| compound | theory | density of states within about 0.2 eV of the Fermi energy [states/eV per atom] | spin polarization near E_F [%] | highest spin magnetic moment among all atomic sites [μ_B] |
|---|---|---|---|---|
| L12 Ni3Pt | DFT (PBEsol) | 1.595 | -63.73 | 0.666 |